Computed values

Sc2ZrRh3 (space group Cmmm, no. 65) by r²SCAN -> states at the Fermi level 0.71 per eV per atom
Sc6SbAs2Te3 (space group C2/m) by r²SCAN -> quadrupole coupling size (As) 7.94 MHz, highest NQR line (As) 3.98 MHz